First-principles data

Compound, Space group, System, Functional, Remark, Surface energy per unit area [J/m²]
tetragonal Ni2Pd3Pt5, P4/mmm, (102) slab, r²SCAN, -, 1.90
orthorhombic MgSi2O5, Ima2, (010) slab, r²SCAN, -, 1.50
monoclinic ordered K0.5Na1.5Al2Te3, C2/m, (131) slab, r²SCAN, -, 0.31
trigonal ScSe2, P-3m1, (10-12) slab, r²SCAN+D4, -, 0.19
CdInCl3, Pnma, (001) surface, r²SCAN+rVV10, perhaps lowered by a distortion, 0.42
tetragonal Al3F11, I4_1/amd, (112) slab, r²SCAN, may be polar, 1.08
hexagonal LuSc2N, P6_3/mmc, (10-12) slab, r²SCAN, -, 1.41
monoclinic Sr21Sm2O24, P2/m, (010) slab, r²SCAN, -, 0.67
Zr2RhB6, Pbam, (311) surface, r²SCAN, -, 2.14
monoclinic Cu2GeTeSe2, Cc, (001) slab, r²SCAN+rVV10, -, 0.50
triclinic Na14Cd3Sb4O20, P1, (010) slab, r²SCAN, -, 0.66
hexagonal YAuGe, P6_3mc, "(10-12) slab, alternative slab cut", r²SCAN, -, 1.19